Calculated properties

According to rev-vdW-DF2//r2SCAN+rVV10, a full inhibitor layer of 1-hexyne (bound by BuCCH → C6H9* + ½ H2) on bare (0001) face of ruthenium (inhibitor coverage 6.3 nm⁻² (molecules), 1.57 nm² cell) (remark: r2SCAN+rVV10 missed its lab check on layers' densities and losses) has a mean reaction energy per molecule of -2.35 eV and a reaction energy of putting back the most weakly held molecule of -1.75 eV.
At the r2SCAN+rVV10 level, Ir cluster with 6 atoms on Pt(111) (energetically best mounded or standing shape) shows a shortest Ir-Ir distance within the cluster of 2.44 Å, a shortest distance to a surface Pt atom of 2.56 Å, a net Bader charge on the cluster of 0.51 e, a net Hirshfeld spin moment on the cluster of 4.5 μB and an adhesion energy against the free cluster frozen in this shape (positive if bound) of 14.75 eV.
According to ωB97M-V/SMD//B3LYP-D4 with 12 explicit outer waters, the aqueous complexation reaction [Co(C<sub>3</sub>H<sub>4</sub>N<sub>2</sub>)(H<sub>2</sub>O)<sub>5</sub>]2+ + C<sub>3</sub>H<sub>4</sub>N<sub>2</sub> = [Co(C<sub>3</sub>H<sub>4</sub>N<sub>2</sub>)<sub>2</sub>(H<sub>2</sub>O)<sub>4</sub>]2+ + H<sub>2</sub>O (ligand, in any protonation state: imidazole) (remark: this method missed its lab check; the method's mean absolute error on like measurements is 1.8 log units) has a log10 of the binding constant at 25 °C of 3.1 and a standard Gibbs energy of reaction at 25 °C of -17.5 kJ/mol.
At the HSE06 on r2SCAN geometries level, the nitrogen recoil atom in Si<sub>3</sub>N<sub>4</sub> (β-Si<sub>3</sub>N<sub>4</sub> type, PKA site: off 3-fold axes, CN = 3 (Si), cell: 182 atoms, 0 K, PKA direction: [0.1 -0.05 -0.05 1], angle to a PKA→neighbor bond vector = 38°, impact parameter b = 1.1 Å for Si at 1.4 Å along the recoil direction, E<sub>PKA</sub> = 20.6 eV, one trajectory) (remark: not checked against measurements) shows an energy stored in the relaxed damage of 10.90 eV.
According to r2SCAN-D4//ωB97X-D3(BJ), the gas-phase ion-pair formation e⁻ + HfCp(OH)3 → Hf(OH)3⁺ + Cp⁻ + e⁻ (remark: not checked against measurements) has a thermochemical threshold energy at 0 K of 8.73 eV.
According to r2SCAN+rVV10, HfO<sub>2</sub>:Ba,Mo (6.25 and 6.25 cat%, respectively) in the monoclinic P21/c phase (stress-free, Hf<sub>28</sub>Ba<sub>2</sub>Mo<sub>2</sub>O<sub>64</sub> SQS supercell, one configuration) has a mean Born effective charge of Ba of 2.93 e, a mean Born effective charge of Hf of 5.22 e, a mean Born effective charge of Mo of 6.57 e and a mean Born effective charge of O of -2.58 e.
According to DFT (r2SCAN), an O atom (bonded to 2 In and 1 Ga; to 3 In and 1 Ga without the defect; 2.29 Å from the defect) at an O vacancy (charge 0; the missing O was bonded to 1 In and 2 Ga; nearest metals Ga at 1.7 Å, In at 2.0 Å, Ga at 2.1 Å, Ga at 3.0 Å and Zn at 3.3 Å) in amorphous InGaZnO<sub>4</sub> cooled from the melt at 270 K/ps (remark: such values missed their lab check; a learned potential made the glass) has a quadrupole coupling C_Q of ¹⁷O of 4.09 MHz and a field-gradient asymmetry η of 0.42.
According to r2SCAN + Boltzmann transport with a constant mean free path, hexagonal Zn<sub>5</sub>La (P6/mmm) (r²SCAN geometry) (remark: this method missed its lab check) has an ordinary weak-field Hall coefficient at 295 K (negative if electron-like) (field along a) of 0.766 ×10⁻¹⁰ m³/C, an ordinary weak-field Hall coefficient at 295 K (negative if electron-like) (field along c) of 6.27 ×10⁻¹⁰ m³/C and an ordinary weak-field Hall coefficient at 295 K (negative if electron-like) (averaged over directions) of 2.60 ×10⁻¹⁰ m³/C.
According to rev-vdW-DF2, SiF<sub>2</sub>CH<sub>3</sub>* → SiFCH<sub>3</sub>* + F* on Mo(110) has a Si-F distance in the transition state (breaking bond) of 2.35 Å, a magnitude of the transition state's imaginary frequency (rigid slab) of 117 cm-1, a net Bader charge on the adsorbate in the transition state of -0.80 e and a zero-point correction to the forward barrier of -0.04 eV.
According to PBE0-D3(BJ)//ωB97X-D3(BJ), the gas-phase dissociation Nb(NtBu)Cl3 → Nb(NtBu)Cl2 + Cl (remark: not checked against measurements) has a bond dissociation energy at 0 K of 4.57 eV.
According to rev-vdW-DF2, W(OH)Cl<sub>4</sub>* → WOCl<sub>4</sub>* + H* on W(110) (remark: this method puts whole depositions too far uphill) has a reaction energy (each species adsorbed separately) of -0.72 eV.
At the B2GP-PLYP-D3(BJ)//ωB97X-D3(BJ) level, the gas-phase dissociation ZrCpF3 → ZrF3 + Cp (remark: not checked against measurements) shows a bond dissociation energy at 0 K of 4.31 eV.